{"formula": "polar orthorhombic (Pca21) HfO₂ with Be on 3.12% of the cation sites and compensating vacancies on 1.56% of the O sites", "case": "biaxially strained (-2%) (001) film, one Hf₃₁BeO₆₃ special quasi-random supercell, monodomain state, direction 1 the long axis and direction 3 the polar axis, with P measured from fluorite", "xc": "r2SCAN", "remark": "not checked against measurements", "elastic tensor component C44 [GPa]": 95, "elastic tensor component C55 [GPa]": 95, "elastic tensor component C66 [GPa]": 141}
{"formula": "polar orthorhombic ZrO₂ with Ti substituting for 6.25% of the cations", "case": "biaxially strained (+2%) (001) film, one Zr₃₀Ti₂O₆₄ special quasi-random supercell, monodomain state, direction 1 the long axis and direction 3 the polar axis, with P measured from fluorite", "xc": "LDA", "remark": "not checked against measurements", "elastic tensor component C44 [GPa]": 78, "elastic tensor component C55 [GPa]": 64, "elastic tensor component C66 [GPa]": 102}
{"formula": "Sc,F-codoped polar orthorhombic ZrO₂ (Pca2₁) with Sc on 3.12% of cation sites and F on 1.56% of anion sites", "case": "0 GPa, Zr₃₁ScO₆₃F quasirandom supercell, single configuration, single domain, 1-axis on the long axis, 3-axis on the polarization vector as defined from cubic fluorite", "xc": "r2SCAN+rVV10", "remark": "not checked against measurements", "elastic tensor component C44 [GPa]": 87, "elastic tensor component C55 [GPa]": 89, "elastic tensor component C66 [GPa]": 125}
{"formula": "Gd/Nb co-substituted Pca2₁ HfO₂ (Gd on 12.5% of cation sites, Nb on 12.5% of cation sites)", "case": "0 GPa, Hf₂₄Gd₄Nb₄O₆₄ quasirandom supercell, single configuration, single domain, 1-axis on the long axis, 3-axis on the polarization vector as defined from cubic fluorite", "xc": "r2SCAN", "remark": "not checked against measurements", "elastic tensor component C44 [GPa]": 85, "elastic tensor component C55 [GPa]": 74, "elastic tensor component C66 [GPa]": 117}
{"formula": "polar orthorhombic (Pca21) ZrO₂ with Ga on 6.25% of the cation sites and compensating vacancies on 1.56% of the O sites", "case": "0 GPa, Zr₃₀Ga₂O₆₃ quasirandom supercell, single configuration, single domain, 1-axis on the long axis, 3-axis on the polarization vector as defined from cubic fluorite", "xc": "r2SCAN+rVV10", "remark": "not checked against measurements", "elastic tensor component C44 [GPa]": 70, "elastic tensor component C55 [GPa]": 60, "elastic tensor component C66 [GPa]": 98}
{"formula": "polar orthorhombic ZrO₂ with Ce substituting for 6.25% of the cations", "case": "biaxially strained (+1%) (111) film, one Zr₃₀Ce₂O₆₄ special quasi-random supercell, monodomain state, direction 1 the long axis and direction 3 the polar axis, with P measured from fluorite", "xc": "r2SCAN", "remark": "not checked against measurements", "elastic tensor component C44 [GPa]": 80, "elastic tensor component C55 [GPa]": 69, "elastic tensor component C66 [GPa]": 105}
{"formula": "polar orthorhombic (Pca21) HfO₂ with Y on 6.25% of the cation sites and compensating vacancies on 1.56% of the O sites", "case": "biaxially strained (-2%) (001) film, one Hf₃₀Y₂O₆₃ special quasi-random supercell, monodomain state, direction 1 the long axis and direction 3 the polar axis, with P measured from fluorite", "xc": "PBEsol", "remark": "not checked against measurements", "elastic tensor component C44 [GPa]": 88, "elastic tensor component C55 [GPa]": 90, "elastic tensor component C66 [GPa]": 133}
{"formula": "polar orthorhombic (Pca21) Hf₀.₅Zr₀.₅O₂ with Al on 6.25% of the cation sites and compensating vacancies on 1.56% of the O sites", "case": "biaxially strained (+2%) (001) film, one Hf₁₅Zr₁₅Al₂O₆₃ special quasi-random supercell, monodomain state, direction 1 the long axis and direction 3 the polar axis, with P measured from fluorite", "xc": "LDA", "remark": "not checked against measurements", "elastic tensor component C44 [GPa]": 69, "elastic tensor component C55 [GPa]": 49, "elastic tensor component C66 [GPa]": 87}